Computed values

In$_{3}$Au$_{4}$Sb in Pmm2, orthorhombic was studied in r2SCAN, where its formation energy per atom equals -0.19 eV/atom.

Ni$_{4}$Pt$_{4}$Fe$_{3}$ in Immm, orthorhombic was studied in SevenNet-0 (machine-learned potential) (remark: doubtful: it relaxed to a cell whose proportions differ from the given one's by over 8%), where its formation energy per atom equals -0.10 eV/atom.